Simulation summary

formula & space group & functional & E$_{form}$ [eV atom⁻¹] \\
\hline
Cr$_{3}$Nb$_{2}$Si$_{3}$ & No. 38 & DFT (r2SCAN) & -0.39 \\
CuAuF4 & I4/mcm & DFT (r2SCAN) & -1.25 \\
ZnHgS$_{2}$ & No. 156 & DFT (r2SCAN) & -0.56 \\
K2CrPu2Se6 & C2/m & r²SCAN+rVV10 & -1.48 \\